Crystal  Symmetry  Case  Theory  ⟨dNN⟩ [Å]  Film thickness (nucleus to nucleus) [Å]  Minimum atomic pair distance r_min [Å]
PtNiGeSi  Pmn21  (100) surface, 3.6 Å film  PBE  2.386  2.962  2.342